According to DFT (PBEsol), grain boundary diffusion of Y along the Σ5 (210)[001] symmetric tilt grain boundary in fcc Rh (remark: the same calculation in r2SCAN missed its lab check; may depend on the cell's width) has a migration barrier of the pair of substitutional Y and a vacancy on Rh sites (along [1-20]) of 3.98 eV and a migration barrier of the Y interstitial or interstitialcy (along [001]) of 2.51 eV.